First-principles data

Mg2HfZrTi2O10 (Cm) / MACE-MPA-0+D3(BJ) (machine-learned potential) / transverse speed of sound in a polycrystal 3.654 km/s / elastic Debye temperature 523.9 K
Cd6S4TeSe (C222) / MACE-MPA-0 (machine-learned potential) / transverse speed of sound in a polycrystal 1.688 km/s / elastic Debye temperature 185.3 K
monoclinic Cu$_4$BiSb$_3$S$_8$ (Pm, No. 6) / PET-OMAD-S (machine-learned potential) / transverse speed of sound in a polycrystal 2.198 km/s / elastic Debye temperature 268.1 K
monoclinic Ta$_3$NbAsP$_3$ (Cm, No. 8) / PET-OMat-S (machine-learned potential) / transverse speed of sound in a polycrystal 3.242 km/s / elastic Debye temperature 422.8 K
monoclinic K$_4$AgAuBi$_2$ (C2/m, No. 12) / MACE-MPA-0 (machine-learned potential) / transverse speed of sound in a polycrystal 1.295 km/s / elastic Debye temperature 129.8 K
triclinic Ag$_2$Mg$_4$Ga$_2$Se$_3$S$_5$ (P1, No. 1) / PET-MAD-S 1.6 (machine-learned potential) / transverse speed of sound in a polycrystal 2.215 km/s / elastic Debye temperature 259.1 K
monoclinic Hf$_3$Zr$_3$N$_6$S$_2$O (Cm, No. 8) / MACE-MPA-0+D3(BJ) (machine-learned potential) / transverse speed of sound in a polycrystal 2.878 km/s / elastic Debye temperature 405.3 K
orthorhombic CsRbPt$_3$S$_4$ (Fmm2, No. 42) / PET-OMat-S (machine-learned potential) / transverse speed of sound in a polycrystal 1.052 km/s / elastic Debye temperature 116.3 K